ωB97M-V//ωB97X-D3(BJ) predicts that gaseous Se(SiH3)2 (name: bis(silyl)selenium) (remark: not checked against measurements) has a vertical IP of 9.12 eV and a first adiabatic ionization energy of 8.75 eV.

rev-vdW-DF2 with HSE06 band edges gives phosphorus at the sulfur position (P_S) in wurtzite cadmium sulphide [P6₃mc] (with the pure elements as reservoirs) (remark: not checked against measurements) an E_form (EF at midgap) of 2.28 eV and a most stable charge state with the Fermi level at midgap of -1 e.

HSE06 gives a-In-Ga-Zn-O (In:Ga:Zn = 1:1:2) containing an O_i defect (at a site where it rests at charge 0 as a peroxide ion, with O bonded to Zn at 2.01 Å, In at 2.17 Å, and O bonded to Zn at 1.97 Å, In at 2.29 Å, Fermi level at the conduction band minimum, against ½O2) (remark: a learned potential made the glass; not checked against measurements, and a related check on crystals missed; one site in one model) an E^f (q = 0) of 0.55 eV.

transition-state theory on r²SCAN+rVV10 gives the reaction C6H6N* + H2O → aniline + OH* at a full inhibitor layer of aniline (bound by aniline → C6H6N* + ½ H2; 4.5 per nm²) on bare TiN(100) (1.78 nm² cell, gas at 10 Pa) (remark: this method missed its lab check on layers' densities and losses) a log10(k_des/s⁻¹) of the gaseous product at 250 °C of 3.0 and a log10 of the reactive sticking coefficient at 250 °C of -0.8.

scalar-relativistic r²SCAN predicts that an isolated neutral He–Si atom pair (lowest electronic state found, relative to the separate atoms) (remark: not checked against measurements) has a two-body interaction energy at 0.05 Å separation of 5835.7 eV, a two-body interaction energy at 0.07 Å separation of 3751.7 eV, a two-body interaction energy at 0.1 Å separation of 2257.7 eV, a two-body interaction energy at 0.125 Å separation of 1595.6 eV, a two-body interaction energy at 0.15 Å separation of 1178.0 eV and a two-body interaction energy at 0.2 Å separation of 705.9 eV.

ωB97M-V//r²SCAN+rVV10 predicts that the etch step (*Si)SiH2(OH) + HF(g) → *SiH + SiH2F(OH)(g) (HF breaking the last Si-Si back bond) on Si(111), with one H on each top Si atom (1.15 nm² cell) (remark: not checked against measurements) has an adsorption energy of the unreacted molecule (negative = exothermic) of -0.40 eV, a net reaction energy including product desorption, relative to the separated reactants of -1.31 eV, a reaction energy before product desorption, relative to the separated reactants of -1.52 eV and an energy change on desorption of the gaseous product of 0.21 eV.

B3LYP-D4/C-PCM gives the fifth intermediate in the aqueous cleavage of the Si-N bond of Si(NH2)2(OH)-NHSiH3 (a cluster model of silicon nitride) by H2F3⁻ (3 further explicit waters, etchant at 1 mol/L, associative path; at this point: adduct) an interatomic distance r(Si-N) for the bond to the departing group of 1.995 Å.

scalar-relativistic r²SCAN predicts that an isolated pair of neutral Rh and Ag atoms (lowest electronic state found, positive if the Ag end is positive) has a μ at 0.8 Å separation of -0.97 D, a μ at 0.9 Å separation of -1.24 D, a μ at 1 Å separation of 0.35 D, a μ at 1.1 Å separation of -0.85 D, a μ at 1.2 Å separation of -1.22 D and a μ at 1.3 Å separation of -0.96 D.

rev-vdW-DF2 predicts that AlBrI₂ on the Al-terminated (110) surface of Al₃Ta has a change in zero-point energy upon adsorption of 0.01 eV, a net Bader charge of the adsorbate of -0.96 e, a ΔWF on adsorption, 1.4 nm² per adsorbate of 0.34 eV and an upper end of the adsorbate's harmonic vibrational spectrum of 293 cm-1.

HSE06 predicts that chromium at the hafnium position (Cr_Hf) in monoclinic hafnia (with the pure elements as reservoirs) (remark: a hybrid suits this metal reservoir poorly; not checked against measurements) has a defect formation energy at the valence band maximum (q = -2) of 12.39 eV.

r²SCAN on r²SCAN+rVV10 geometries predicts that one triplet O2 molecule in amorphous Si₄₆N₃₂C₂₆H₂₈ (SiCN:H, [H] = 21 at.%) (at one cell's bottleneck, in a ring of 8 Si, 4 C and 4 N atoms, centred 1.68 Å from the nearest atom of the undisturbed glass, closest contact O to H 1.87 Å) (remark: not checked against measurements; the glass is a bond-switching model; the search can miss sites where the gas takes an electron or reacts; for the intact gas, which may also react with the glass) has an activation energy of permeability (peak of the lowest-barrier path across the glass, gas-phase reference) of 1.41 eV and a diffusion energy barrier ΔE_diff (top of the easiest pathway through the glass, with the lowest-energy site as zero) of 1.50 eV.

r²SCAN+rVV10 gives a freestanding (100)-oriented nonpolar Pbcn Hf₀.₅Zr₀.₅O₂ thin film with a thickness of 5 cation layers (indexed on a 4.9 × 5.7 × 5.2 Å cell, Hf and Zr in alternate planes, bare) (remark: not checked against measurements) an effective coordination number (ECoN) of cation layer 1, counted from the surface (average of the two surfaces) of 4.7, an effective coordination number (ECoN) of cation layer 2, counted from the surface (average of the two surfaces) of 5.9 and an effective coordination number (ECoN) of cation layer 3, counted from the surface (average of the two surfaces) of 5.9.

r²SCAN+rVV10 predicts that a single Mo adatom on 2 ML pseudomorphic W/Mo(110) (remark: this method missed its lab check on metal adatoms; the added element's arrangement is assumed) has a ΔE_ads from the free atom (negative = exothermic) of -5.164 eV.

r2SCAN predicts that ruthenium interstitial in hydrogenated silicon nitride glass (SiN:H), 20 at.% hydrogen (charge +3, mean over cells' lowest sites) (remark: the glass is a bond-switching model; charge or spin leaves the guest in some cells; an electronic state is unsure; the guest binds to a flaw of the glass in some cells) has a net Bader charge of Ru of 0.77 e and a total spin moment of the cell of 1 μB.

optB88-vdW//rev-vdW-DF2 gives an adlayer of tmeda on Ni(111) (1.32 nm² cell, tmeda: tetramethylethylenediamine) (remark: not checked against measurements) an average adsorption energy per adsorbate at a coverage of 0.8 nm⁻² (negative if bound) of -1.81 eV, an average adsorption energy per adsorbate at a coverage of 1.5 nm⁻² (negative if bound) of -1.62 eV, an average adsorption energy per adsorbate at a coverage of 2.3 nm⁻² (negative if bound) of -1.33 eV and an average adsorption energy per adsorbate at a coverage of 3.0 nm⁻² (negative if bound) of -1.21 eV.

rev-vdW-DF2 gives Al(acac)I2 adsorbed on Al-terminated θ-CuAl2(001) (acac: acetylacetonate) (remark: this method missed its lab check on binding energies; an adsorbate has partly split) a Gibbs adsorption energy within the harmonic approximation at 200 °C and 10 Pa of -0.72 eV, a Gibbs adsorption energy within the harmonic approximation at 300 °C and 10 Pa of -0.40 eV and a Gibbs adsorption energy within the harmonic approximation at 400 °C and 10 Pa of -0.08 eV.

B2GP-PLYP-D3(BJ)//ωB97X-D3(BJ) gives the CH₂F⁻ + CHF₂ fragmentation channel in DEA to gaseous CH₂FCHF₂ (parent molecule: 1,1,2-trifluoroethane) (remark: not checked against measurements) a thermochemical threshold at 0 K of 3.78 eV.

HSE06 on r²SCAN geometries gives a Zn atom (bonded to 4 O; 2.94 Å from the defect) at interstitial H (charge -1; as H on metal; nearest metals Ga at 1.7 Å, Ga at 2.0 Å, Ga at 2.5 Å, Zn at 2.9 Å and Ga at 3.1 Å) in amorphous oxide of Ga and Zn in the atomic ratio 5:1 (remark: such values missed their lab check; a learned potential made the glass; usually not the lowest form at this charge) a ⁶⁷Zn quadrupole coupling constant (C_Q) of -24.7 MHz.

PBEsol with a finer k-mesh on r²SCAN+rVV10 geometries gives a shorted capacitor of tetragonal (P4mm) BaTiO3 (001) between Al(001) electrodes (16 cation planes thick, ending in TiO2 below and BaO above, fcc Al strained to fit the film, abrupt single-domain model, polarized toward the top interface, polarity named as it started) (remark: the same calculation in HSE06 missed its lab check; the film lost most of its polarization as it relaxed; an electrode reconstructed; carriers spilled into the film in r2SCAN+rVV10, so barriers and fields reflect a pinned band edge, not the interface; rough, as the potential in the film isn't linear) an electron SBH at the interface on the tail side of the polarization vector of -0.19 eV, an electron SBH at the interface on the head side of the polarization vector of -0.59 eV, a p-type Schottky barrier with polarisation pointing away from the interface of 1.94 eV and a hole Schottky barrier height with polarization pointing toward the interface of 2.34 eV.

PBE0-D3(BJ) on r²SCAN+rVV10 geometries predicts that the reaction Si-O + HCl → Si-Cl + H-O of one molecule with one Si-O bond in phosphosilicate glass with one P to eight Si (modelled as Si32P4O74) (at one 1.63 Å bond picked for a low transition state, with the attacked Si bonded to 4 O, and the leaving O to 2 Si at an angle of 127° to the bond) (remark: barely checked against measurements; the glass is a bond-switching model; probably about 0.2 eV too low, to judge by coupled cluster on molecules) has a reaction barrier measured from the free molecule and the empty glass of 0.64 eV and an E_act with respect to the molecule's most favorable state next to the bond of 1.00 eV.

r2SCAN predicts that an iron interstitial (Feᵢ) in beta-silicon nitride [P6₃/m] (net spin 2 μB at charge -2 and 1 μB at charge -3) (remark: the same atoms are lower as another defect; may be a broken-symmetry spin state) has a generalised configuration coordinate offset ΔQ between the -2 and -3 charge states of 2.56 amu^½ Å and a ΔR_max between charge states -2 and -3 of 0.28 Å.

r²SCAN+rVV10 predicts that isolated Cu atom on free-standing monolayer 1H-MoS₂ containing a tilt grain boundary of misorientation angle 21.8° made of 5- and 7-membered rings with S-S homoelemental bonds (where it lands) (remark: this method missed its lab check) has an atom-to-midplane distance of the sheet of 0.92 Å.

HSE06 ΔSCF on r²SCAN+rVV10 geometries predicts that an N atom (in C6H16HfN2; bonded to 2 C and Hf; accepting an H bond from O; one of 2 alike) of the adsorbed product of the step O-H* + O-Hf(NEtMe)3* → (O)2Hf(NEtMe)2* + HNEtMe (earlier: Hf(NEtMe)4 binds at O-H and loses NEtMe as HNEtMe) on surface-hydroxylated (0001) α-Al₂O₃ (areal density of bridging OH = 15.3 nm⁻²) (coverage 0.73 per nm²) (remark: its lab check passed, but had no case like this; the product may have lower forms) has a binding energy Eb of the nitrogen 1s level with respect to the vacuum level of the surface without adsorbates (calibrated to one measured line) of 401.55 eV.

HSE06 ΔSCF on r²SCAN+rVV10 geometries gives a C atom (in C4H8O; bonded to 3 H and C) of reacted butanal (turned into C5H11O (with CH3 from the slab, on Si)) on amorphous SiO₂ with 4.1 Si-CH₃ groups/nm² (coverage 0.69 per nm²) (remark: its lab check passed, but had no case like this; one small patch, and a learned potential made the glass; other products may be lower) a binding energy Eb of the carbon 1s level with respect to the vacuum level of the surface without adsorbates (calibrated to one measured line) of 289.74 eV.

harmonic transition-state theory on RPBE//rev-vdW-DF2 predicts that cleavage of SiI₂CH₂CHCH₂* into CH₂CHCH₂* and SiI₂* on PtSi(011) terminated by Si (axis convention b < a < c) (remark: a lower path, on which other bonds change too, may exist) has a log10 k_fwd (s⁻¹) at 200 °C of 3.0, a log10 k_fwd (s⁻¹) at 300 °C of 5.0, a log10 k_fwd (s⁻¹) at 400 °C of 6.4 and a 300 °C reverse rate constant per site at unit coverages, log10(k/s⁻¹) of 7.2.

HISS gives a germanium self-interstitial (Geᵢ) in zincblende Si₀.₅Ge₀.₅ [F4̄3m] (an ordered alloy, net spin 0 μB at charge +2 and 1 μB at charge +1) (remark: one charge is never the lowest (negative U); such values missed their lab check) a relaxation energy in charge state +2, from the equilibrium geometry of charge state +1 of 0.11 eV, a Huang–Rhys factor for lattice relaxation after the charge-state change +1 → +2, evaluated in charge state +2 of 6.7, an accepting-mode phonon energy ħΩ for charge state +2, along the +2/+1 configuration coordinate of 17 meV, a relaxation energy in charge state +1, from the equilibrium geometry of charge state +2 of 0.10 eV, a Huang–Rhys factor for lattice relaxation after the charge-state change +2 → +1, evaluated in charge state +1 of 6.1 and an accepting-mode phonon energy ħΩ for charge state +1, along the +2/+1 configuration coordinate of 16 meV.

optB88-vdW//rev-vdW-DF2 gives the reaction OOH* → O2* + H* on Cu(111) (remark: the same calculation in rev-vdW-DF2 missed its lab check) a forward activation barrier from the adsorbed reactant of 1.29 eV.

HSE06 on r²SCAN+rVV10 geometries gives a freestanding (100)-oriented ZrO₂ thin film 6 cation layers thick, cut from the ferroelectric orthorhombic Pca2_1 phase (polar axis c, with 1 × (O added as a peroxide) on each face per 26 Å² cell) (remark: not checked against measurements) an energy of the parent bulk crystal relative to the bulk monoclinic (P21/c) phase of 62.7 meV per cation.

harmonic transition-state theory on RPBE//rev-vdW-DF2 gives the reaction CCH2CH2C* → CCH2CHC* + H* on Ir(211) a log10 k_fwd (s⁻¹) at 200 °C of 2.9, a log10 k_fwd (s⁻¹) at 300 °C of 4.7, a log10 k_fwd (s⁻¹) at 400 °C of 6.0 and a 300 °C reverse rate constant per site at unit coverages, log10(k/s⁻¹) of 2.9.

TASK predicts that B2 RhBe (remark: not checked against measurements) has a ρ₀ × λ, isotropic constant electron mean free path of 5.54 ×10⁻¹⁶ Ω m².

PBEsol gives the tetragonal (P42/nmc) phase of HfO₂ doped with Gd on 12.5% of cation sites, with 3.12% of the O sites vacant for charge compensation (clamped to the polar phase's (111) plane at -2% biaxial strain, in its own lowest orientation, one quasi-random Hf28Gd4O62 cell) (remark: the same calculation in r2SCAN+rVV10 missed its lab check; the tetragonal cell is distorted, and is tetragonal only on average) a mean static relative permittivity at constant strain of 31.5, a clamped static out-of-plane κ for a fourfold axis about 55° to the film normal of 35.0, a smallest principal static relative permittivity, strain-clamped of 26.5, a second-largest principal static permittivity at constant strain of 31.7 and a largest principal static εr at constant strain of 36.3.

r²SCAN (VASP) gives Cu interstitial at the (111) CTB in germanium [Fd3̄m] (charge +1, relative to its lowest site in the bulk) (remark: not checked against measurements) a site energy ΔE for 6-fold Ge coordination, 4.9 Å from the central plane of the planar defect of 0.002 eV, a site energy ΔE for 4-fold Ge coordination, 7.0 Å from the central plane of the planar defect of 0.067 eV and a site energy ΔE for 6-fold Ge coordination, 8.2 Å from the central plane of the planar defect of 0.009 eV.